DFT results

[DFT (LDA)] Ti3ZnB4 [Pmmm, no. 47] (remark: doubtful: it includes the strain energy of another functional's geometry): E_f = -0.90 eV per atom
[hybrid DFT (HSE06)] BeZnSeTe [R3m, no. 160]: calculated bandgap energy = 2.03 eV
[DFT (LDA)] Ba6HfO8 [Fm-3m, no. 225]: volume per atom = 19.8 Å³ per atom
[DFT (r2SCAN)] Pb2BiSbSe5 [Cm]: average electron effective mass = 0.19 m₀